## Al1 P2 (P6/mmm, hexagonal)
r²SCAN results
ρ_calc: 3.160 g/cm^3
mean nearest-neighbour distance: 2.513 angstrom
lattice constant a: 4.053 angstrom
unit-cell edge length c: 3.286 angstrom
average nearest-neighbor distance at the 3-coordinate P site: 2.340 angstrom